DFT results

| Crystal | Space group | Method | Remark | Energy relative to the P4/nmm structure [meV/atom] |
|---|---|---|---|---|
| cubic InBi | F4̄3m | MS2 | - | 58.31 |
| tetragonal WO₃ | P4̄2₁m | PBE | - | -4.25 |
| orthorhombic SnO | Pmn2₁ | SevenNet-l3i5 (machine-learned potential) | doubtful: it includes the strain energy of another functional's geometry | 90.05 |
| cubic WS₃ | Pm3̄m | PBE+D3(BJ) | doubtful | 47.08 |
| rhombohedral TiCd | R3̄m | MACE-MPA-0 (machine-learned potential) | - | 184.1 |
| LaOF | F-43m | LDA (VWN) | doubtful: it includes the strain energy of another functional's geometry | 40.92 |
| cubic CoNi | Pm3̄m | PET-OMat-S (machine-learned potential) | - | 150.4 |
| cubic FeSe | F4̄3m | LDA | not the ground state; doubtful: it includes the strain energy of another functional's geometry | 389.4 |